β-Si3N4(0001) with 6.0 NH2 and 6.0 NH per nm², band of the N-H stretch of weakly hydrogen-bonded NH bonded to two Si (the higher in wavenumber of 2 such; one mode per cell) at the reacting site before the step N-HfCl3* + NH3 → N-HfCl2(NH2)* + HCl (earlier: HfCl4 binds at N-H and loses Cl as HCl), 1.5 nm² cell; r2SCAN+rVV10 (remark: such values missed their lab check in r2SCAN+rVV10; rough for a hydrogen-bonded group); anharmonic frequency (Morse estimate) 3328 1/cm
first transition state in the aqueous oxidation of the Si-Si bond of Si(OH)2-Si on an edge of a ten-atom cage cut from silicon and capped with H, as on a (100) face (a cluster model of silicon) by H2O2 with F⁻, 3 further explicit waters, etchant at 1 mol/L, its parts already together, multistep oxidation; at this point: Si-F forms; B3LYP-D4/C-PCM; Si-Si bond distance (bond to the leaving group) 2.391 Å; magnitude of the imaginary vibrational frequency 153 1/cm; Si-F distance (forming bond) 2.253 Å; forming bond–leaving group bond angle 172 °
diamond cubic Si [Fd-3m, cubic], Se(Si)-Pt(Si) associate, charge +1, spin 1/2, about C1 symmetry, nucleus: Pt with 3 Si at 2.32 to 2.34 Å and 1 Se at 2.52 Å, part of the defect and with the most spin; HSE06 (remark: transition-metal guests' couplings missed their lab check; sensitive to the k-mesh; rough, as it's sensitive to the k-mesh; the orbital term is left out, and may be large); axial hyperfine parameter b for platinum-195 (defined by A∥ = a + 2b) 299 MHz
ferroelectric orthorhombic HfO2, O(i)-Zr(Hf) associate, charge -1, spin 1/2, about C1 symmetry; HSE06 (remark: this charge is never the stable one; the electron may be partly the host's own); total spin-up minus spin-down population of the Hf atoms -0.03 electrons; total spin-up minus spin-down population of the O atoms 1.01 electrons; total spin-up minus spin-down population of the Zr atoms 0.02 electrons
amorphous In-Ga-Zn oxide (In:Ga:Zn = 3:1:2), Ga atom (bonded to 4 O; 3.74 Å from the defect) at an O vacancy holding two H (charge 0; as two H on metals; the missing O was bonded to 2 In, 1 Ga and 1 Zn; nearest metals In at 2.0 Å, In at 2.2 Å, Ga at 2.3 Å, Zn at 2.8 Å and Ga at 3.3 Å); r2SCAN (remark: such values missed their lab check; a learned potential made the glass; includes a lasting rearrangement of the glass); ⁷¹Ga QCC (C_Q) -10.0 MHz; asymmetry parameter η of the electric field gradient tensor 0.59
isolated Ni adatom on Mo(110) under 1.5% biaxial tensile strain; transition-state theory on PBEsol with r2SCAN+rVV10's prefactor (remark: not checked against measurements); hop frequency per pathway in the easiest direction at 25 °C 45000 s⁻¹; hop frequency per pathway in the easiest direction at 100 °C 1.4e+06 s⁻¹; hop frequency per pathway in the easiest direction at 250 °C 7.2e+07 s⁻¹; hop frequency per pathway in the easiest direction at 400 °C 6.4e+08 s⁻¹
clean Ir(111) single-crystal surface, ordered monolayer of the amine C6H7N (R-NH2 → RNH2*, R = phenyl), 4.49 molecules per nm², 2 per cell; rev-vdW-DF2 (remark: this kind of calculation missed its lab check; such tilts were far too large; not every molecule is bonded to the surface); mean chain tilt from the substrate normal 41 °
Ge(111) with a full top-site H termination (one H per top Ge atom) after adsorbing 3.2 HCl per nm², removal of one surface atom as GeCl4(g), 1.25 nm² cell; r2SCAN+rVV10 (remark: not checked against measurements; a rebuilt layer, which a real surface needn't reach; an upper bound); removal energy at the easiest site found, with any ligands taken from the surface 3.14 eV